Simulation summary

Task: estimate the TM result for the Ge_Al defect (site 4 of 4) in ordered Ga₀.₅Al₀.₅As₀.₈₇₅Sb₀.₁₂₅ in Cm, monoclinic (1 in 8).
Answer: theoretical HOMO-LUMO energy gap ΔEHL 0.000 eV

Task: estimate the DFT-r2SCAN result for the Sn_Sb defect (site 2 of 5) in ordered In₀.₅Ga₀.₅As₀.₃₇₅Sb₀.₆₂₅ in Pmm2, orthorhombic (1 in 10) (remark: doubtful).
Answer: net magnetic moment of the simulation cell (spin only) 0.111 μ_B and largest single-site spin moment (m_max) 0.012 μ_B

Task: estimate the DFT-r2SCAN result for Hf substituting for Ir in IrN2 in P21/c (1 in 16).
Answer: lattice parameter a 4.862 angstrom, cell length b 4.920 angstrom, lattice constant c 4.896 angstrom, mean distance between the dopant and its 6 nearest neighbours 2.162 angstrom and per-atom volume change ΔV/V0 1.383 %

Q: What does DFT-r2SCAN give for InTlYRbI₆ in R3, rhombohedral?
A: The atomic volume is 49 Å³/atom.

Q: What does DFT (LDA) give for Ga₃B₅N₄As₄ in Cm, monoclinic (remark: doubtful)?
A: The D(E) averaged from about 0.4 eV below to about 0.4 eV above EF is 0.130 states/eV per atom.

Q: What does r2SCAN+SOC give for the Ga_Ge defect (next to 6 Hf and 3 Pd) in PdHfGe in P31m, trigonal (1 in 9)?
A: The D(E) averaged from about 0.4 eV below to about 0.4 eV above EF is 0.423 states/eV per atom.

Q: What does revTPSS give for SnMgK₂Te₄ in I4̄2m, tetragonal (remark: doubtful: it includes the strain energy of another functional's geometry)?
A: The ΔEf is -0.8 eV atom⁻¹.

Task: estimate the PET-MAD-S 1.6+D3(BJ) (machine-learned potential) result for the Teᵢ⁰ defect in Zn₆MgTe₇ in R3m, rhombohedral (42-atom cell, from the pure elements).
Answer: formation enthalpy 1.9 eV